tetragonal NbMoCo6 (space group P4/mmm, No. 123); r²SCAN; E_form 0.08 eV/atom
tetragonal Lu5Se4O (space group I4/mmm, No. 139); WC (remark: doubtful: it includes the strain energy of another functional's geometry); E_form -1.81 eV/atom
trigonal Mn2W7 (space group P-3m1, No. 164); PBEsol; E_form 0.13 eV/atom
UAgCu4 (space group F-43m); r²SCAN (remark: not the ground state; doubtful); E_form 0.04 eV/atom
orthorhombic ordered Hg0.8Cd0.2Se0.8Te0.2 (space group Imm2, No. 44); PET-OMat-S+D3(BJ) (machine-learned potential); E_form -0.20 eV/atom
CoPdFe6Pt2Ni6 (space group Cm); PBEsol; E_form -0.03 eV/atom
tetragonal Ta8CP3 (space group P422, No. 89); r²SCAN; E_form -0.49 eV/atom
tetragonal Mg2Co2Pb (space group P4/mbm, No. 127); HSE06 (remark: doubtful: the cell isn't fully relaxed); E_form 0.08 eV/atom
orthorhombic In4NAs3 (space group Pmm2, No. 25); HSE06 (remark: doubtful: it includes the strain energy of another functional's geometry); E_form -0.15 eV/atom
cubic Hf2Pt6B (space group Fm-3m, No. 225); LDA (remark: doubtful: it includes the strain energy of another functional's geometry); E_form -0.75 eV/atom
Mo2SnB (space group R3m); r²SCAN; E_form -0.09 eV/atom
orthorhombic ordered CdSe0.125Te0.875 (space group Fmm2, No. 42); r²SCAN; E_form -0.58 eV/atom
cubic MoFe4Au (space group F-43m, No. 216); MACE-MPA-0 (machine-learned potential); E_form 0.08 eV/atom
CsNa2As (space group Fm-3m); LDA; E_form -0.42 eV/atom
monoclinic SnZrSe4 (space group C2/m, No. 12); rev-vdW-DF2; E_form -0.79 eV/atom
Cd2SeTe (space group P3m1); HSE06; E_form -0.66 eV/atom
tetragonal LuTi2Ir2 (space group I4/mmm, No. 139); HSE06; E_form -0.93 eV/atom
tetragonal Fe5Ga2Ge (space group I4/mmm, No. 139); SevenNet-0 (machine-learned potential); E_form -0.13 eV/atom
VSiC2 (space group R3m); PBEsol; E_form 0.09 eV/atom
tetragonal Pt3Ni5 (space group I-4m2, No. 119); LDA (remark: doubtful: it includes the strain energy of another functional's geometry); E_form -0.05 eV/atom
tetragonal CdZrN2 (space group I41/amd, No. 141); PET-OMat-S (machine-learned potential); E_form -0.71 eV/atom
orthorhombic La3Pd4Cu4 (space group Immm, No. 71); SevenNet-0 (machine-learned potential); E_form -0.53 eV/atom
SrCaLa2Ag2S6 (space group Pm); AM05 (remark: doubtful: it includes the strain energy of another functional's geometry); E_form -1.63 eV/atom
C7H8O2Se (space group P-1); r2SCAN+D3(BJ); E_form -0.21 eV/atom
orthorhombic ordered AlP0.875As0.125 (space group Fmm2, No. 42); MS0; E_form -0.79 eV/atom
monoclinic In2GaP2As (space group Cm, No. 8); r²SCAN; E_form -0.40 eV/atom
trigonal Au3Ag4Pd2In3 (space group P3m1, No. 156); r²SCAN; E_form -0.07 eV/atom
triclinic ordered SnPbSe0.25S0.25Te1.5 (space group P-1, No. 2); PET-MAD-S 1.6 (machine-learned potential); E_form -0.42 eV/atom
trigonal ordered Zr0.5Ti2.5C2 (space group P3m1, No. 156); LDA; E_form -0.74 eV/atom
monoclinic SrCa2Te3 (space group C2/m, No. 12), C2/m configuration; MACE-MPA-0 (machine-learned potential); E_form -1.70 eV/atom
hexagonal MgZrPd2 (space group P63/mmc, No. 194); RPA@r2SCAN; E_form -0.67 eV/atom
tetragonal Ga4N2AsSb (space group P-4m2, No. 115); r²SCAN; E_form -0.06 eV/atom